Compound; Space group; Method; Remark; Electron effective mass [mₑ]
Ba2CuGe2O7; P-421m, no. 113; DFT-r2SCAN; doubtful; 2.06